Computed values

Calculations on ZnPdMg6Ba2 in Fm-3m with DFT-r2SCAN yield a colour CIELAB (L*) of 78, a colour CIELAB (a*) of 1, a colour CIELAB (b*) of -3 and a colour CIELAB (C*) of 4.
Calculations on InScY2C in P4/mmm with DFT-r2SCAN yield a colour CIELAB (L*) of 75, a colour CIELAB (a*) of 0.00, a colour CIELAB (b*) of -1 and a colour CIELAB (C*) of 1.